First-principles data

3C-carborundum in F-43m, Si-site Cu, 3C polytype, charge -1, spin 1, about C3v symmetry, nucleus: Si with 4 C at 1.86 to 1.90 Å, 3.06 Å from the atom with the most spin, mean of 6 alike by DFT-HSE06 (remark: the isotropic part lacks core polarization) => isotropic hyperfine interaction with the ²⁹Si nucleus 5.01 MHz, silicon-29 dipolar hyperfine coupling constant (A∥ − A_iso)/2 -0.58 MHz